Simulation summary

## amorphous mixed oxide of indium, gallium and zinc in the atomic proportions 1:1:2, O atom (neighbours Ga at 1.87 Å (which has 3 O), Ga at 1.88 Å (4 O), In at 2.08 Å (4 O); 3.0 Å from the defect) at an O vacancy holding one H (charge 0; as H on metal; the missing O was bonded to 2 Ga and 1 Zn; nearest metals Ga at 1.5 Å, Zn at 2.0 Å, In at 3.0 Å, Zn at 3.2 Å and Zn at 3.3 Å)
DFT (r2SCAN) results
remark: not checked against measurements; a learned potential made the glass; this form is never the stable one in HSE06
¹⁷O a_iso: -84.0 MHz
¹⁷O hyperfine principal value (smallest in magnitude): -75.0 MHz
oxygen-17 principal hyperfine parameter A of intermediate magnitude: -76.0 MHz
principal ¹⁷O HFCC (largest in magnitude): -102 MHz

## a-InGaZnO4 at a low density of 4.75 g/cm³, O atom (neighbours Ga at 1.85 Å (which has 4 O), Zn at 1.91 Å (3 O), Ga at 1.92 Å (3 O); 3.11 Å from the defect) at an O vacancy with two H 3.0 Å away (charge +1; as H2; the missing O was bonded to 1 Ga and 2 Zn; the metals nearest to the vacant site are Ga at 1.8 Å, Zn at 2.6 Å, Zn at 2.8 Å, In at 3.1 Å and Ga at 3.7 Å)
LAK on r²SCAN geometries results
remark: not checked against measurements; a learned potential made the glass; the structure isn't a minimum in HSE06; this form is never the stable one in HSE06
¹⁷O a_iso: -101 MHz
¹⁷O hyperfine principal value (smallest in magnitude): -88.0 MHz
oxygen-17 principal hyperfine parameter A of intermediate magnitude: -88.0 MHz
principal ¹⁷O HFCC (largest in magnitude): -127 MHz

## amorphous mixed oxide of indium, gallium and zinc in the atomic proportions 1:3:6, O atom (neighbours Ga at 1.88 Å (which has 4 O), Ga at 1.90 Å (3 O), Ga at 1.94 Å (4 O); 3.78 Å from the defect) at an O vacancy holding one H (charge 0; as H on metal; the missing O was bonded to 1 Ga and 3 Zn; nearest metals Zn at 1.8 Å, Zn at 2.0 Å, Ga at 2.2 Å, Zn at 2.5 Å and Zn at 3.2 Å)
HSE06 on r²SCAN geometries results
remark: not checked against measurements; a learned potential made the glass; this form is never the stable one in HSE06
¹⁷O a_iso: -151 MHz
¹⁷O hyperfine principal value (smallest in magnitude): -135 MHz
oxygen-17 principal hyperfine parameter A of intermediate magnitude: -136 MHz
principal ¹⁷O HFCC (largest in magnitude): -183 MHz